{"formula": "CaF2", "sg": "Fm-3m", "case": "Re on Ca's site", "xc": "DD-RSH-CAM", "dNN(Re–F) at q = +1 [angstrom]": 2.14, "Re off-site displacement, q = +1 [angstrom]": 0.00, "dNN(Re–F) at q = 0 [angstrom]": 1.97, "Re off-site displacement, q = 0 [angstrom]": 1.06, "dNN(Re–F) at q = -1 [angstrom]": 2.07, "Re off-site displacement, q = -1 [angstrom]": 1.16}